DFT results

compound & space group & case & theory & result \\
\hline
Hf4Se7Te & P3m1 & -4.5% biaxial strain in the (0001) plane & TPSS & near-Fermi-level density of states (DOS, window half-width ≈ 0.4 eV) 0.191 states/eV per atom \\
SiSbTe3 & Cm, #8 & - & rev-vdW-DF2 & near-Fermi-level density of states (DOS, window half-width ≈ 0.4 eV) 0.430 states/eV per atom; E − E(Cm order, 33% unlike pairs) -0.001 meV/atom \\